Calculated properties

Task: estimate the r²SCAN ΔSCF on r²SCAN+rVV10 geometries result for an F atom (in C4F3; bonded to C; F-C 1.31 Å; one of 2 alike) of reacted hexafluorobutadiene (split into 3 × F (on Al and Ru) and C4F3 (on Al and Ru)) on RuAl(110) (clean surface) (coverage 1.00 per nm²) (remark: its lab check passed, but had no case like this; other products may be lower).
Answer: binding energy E_b of the fluorine 1s level with respect to the Fermi energy after calibration to one experimental line 687.48 eV

Q: What does rev-vdW-DF2//r²SCAN+rVV10 give for HfI4 adsorbed on a full inhibitor layer of 3-hexyne (bound by hexyne → C6H9* + ½ H2; 3.2 per nm²) on bare Ru(0001) (1.57 nm² cell) (remark: not checked against measurements)?
A: The molecular adsorption energy, E(surface + molecule) − E(surface) − E(molecule) is -0.51 eV.

Q: What does DFT-PBEsol give for the band of the Hf-Cl stretch of Cl bonded to Hf (the lower in wavenumber of 2 such; 2 modes per cell) at the reacting site after the step HfCl4 → HfCl3* + Cl* on bare GaAs(110) (1.4 nm² cell) (remark: not checked against measurements; the product may have lower forms; rough, from few k-points)?
A: The in-plane infrared intensity I_x + I_y per cell is 230 km/mol.

Task: estimate the DFT-PBEsol result for Ba-doped, O-deficient tetragonal ZrO2 (P42/nmc) with Ba on 3.12% of cation sites and compensating vacancies on 1.56% of O sites (stress-free, one quasi-random Zr31BaO63 cell) (remark: not checked against measurements; the cell is held, and may deform if free).
Answer: average ion-clamped dielectric constant ε_∞ 5.53